According to HSE06 ΔSCF on r2SCAN+rVV10 geometries, an Al atom (bonded to 3 Cl, and to 2 F of the surface) of intact adsorbed AlCl3 on F/AlN(0001) at θ = 0.75 F per surface Al (coverage = 1.00/nm2) (remark: not checked against measurements; the slab has an unscreened polarization field; partly dissociated, with a bond stretched by over 18%; at best metastable, as a reacted form is lower; a bond of the surface opens) has a XPS chemical shift of Al 2p3/2 vs. Al bonded to 3 Cl in AlCl3(g) of -0.15 eV.